Computed values

Q: What does r²SCAN+D3(BJ) give for a nanosheet of monoclinic ordered InSe0.75S0.25 (C2/m) (1-layer)?
A: The cleavage energy Ecl is 0.25 J/m^2.

Q: What does r2SCAN give for the neutral point defect V_O (next to 1 Nb and 2 Ru) in orthorhombic RuNbO4 (Cmmm) (24-atom supercell, elemental reference states)?
A: The E_form is 4.29 eV.

Q: What does PBEsol give for the neutral point defect V_N in wurtzite GaN (36 atoms/cell)?
A: The avg. 1NN radial relaxation around the defect (+ outward, − inward) is -0.058 Å and the largest displacement of a host atom is 0.060 Å.

Q: What does vdW-DF2 give for the point defect Si_As in rhombohedral ordered GaP0.75As0.25 (R-3m) (on 1 of 4 sublattice sites) (remark: doubtful: it includes the strain energy of another functional's geometry)?
A: The ΔE_sub is 0.81 eV.

Task: estimate the PBEsol result for a (10-10) slab of hexagonal Laves phase CaMg2 (16.1 Å slab).
Answer: specific surface energy 0.70 J/m^2

Q: What does rev-vdW-DF2 give for monoclinic ordered InAs0.6Sb0.4 (Cm)?
A: The enthalpy of formation is -0.12 eV atom⁻¹.

Task: estimate the LDA result for cubic CsRbZrCl6 (F-43m) (remark: doubtful).
Answer: average electron effective mass 1.99 m₀

Task: estimate the rVV10 result for the neutral point defect V_W (next to 6 S) in hexagonal WSTe (P-6m2) (36-atom supercell, elemental reference states).
Answer: E_form 4.19 eV

Task: estimate the PBE result for the point defect Cu_Ni in tetragonal YNi2B2C (I4/mmm) (Cu doping level: 25%).
Answer: electronic density of states near the Fermi level (within about 0.4 eV) 0.450 states/eV per atom

Q: What does PBE give for a (100) slab of monoclinic NiPt (C2/m) (8.7 Å slab)?
A: The mean NN distance is 2.598 Å, the distance between the top and bottom atomic planes of the slab is 6.598 Å and the minimum interatomic distance is 2.592 Å.

Task: estimate the PBEsol result for tetragonal ordered SrHf0.5Zr0.5O3 (P4/mmm).
Answer: mean atomic volume 13.9 Å³ per atom

Task: estimate the PBE result for the neutral point defect V_Pb in galena (PbS) (lead-rich, 32 atoms/cell).
Answer: E_form 2.47 eV